Simulation summary

Calculations on neutral antisite Pt on the Ag sublattice in PtAgCuAl<sub>3</sub> [Pmm2, #25] (24-atom supercell, referenced to the pure elements) with HSE (remark: doubtful: it includes the strain energy of another functional's geometry) yield an E<sub>f</sub> of -1.15 eV.

Calculations on a neutral Pt-on-Si antisite (4-fold site) in Sr2Pt4NiSi3 [P-4m2] (30-atom cell, from the pure elements) with PET-OMat-S (machine-learned potential) yield an E<sub>f</sub> of 0.44 eV.

Calculations on the (0001) surface of Fe2Ni7 [P-31m] (18.1 Å film) with WC yield a DOS near E<sub>F</sub> (about ±0.2 eV) of 1.054 states/eV per atom, a spin polarisation of the electronic states near the Fermi level of -68.33 % and a maximum local spin moment of 2.663 μB.

With r²SCAN, we obtain for a (10-11) slab of MgCoO<sub>3</sub> [R-3, #148] (8.1 Å thick film) a total magnetic moment per atom of 0.40 μB per atom.

With MACE-MPA-0 (machine-learned potential), we obtain for a neutral missing Co atom (site 3 of 3) in FeCo<sub>5</sub>Ni<sub>12</sub> [Cmmm, #65] (36-atom supercell, referenced to the pure elements) an E<sub>f</sub> of 1.54 eV.

Calculations on a (100) slab of CuNiO<sub>2</sub> [C2/m, #12] (4.8 Å thick film) with HSE (remark: doubtful) yield a total magnetic moment per atom of 0.25 μB per atom.

With r2SCAN+rVV10, we obtain for ZrReS<sub>4</sub> [C2/m, #12] an average layer spacing d<sub>avg</sub> of 6.031 Å.

Calculations on Bi replacing S (next to 3 Cd and 1 Mg) in Mg<sub>2</sub>Cd<sub>3</sub>HgS<sub>6</sub> [Cm, #8] (on 1 of 18 sublattice sites) with r2SCAN+rVV10 (remark: doubtful: it includes the strain energy of another functional's geometry) yield a substitutional energy of 3.66 eV.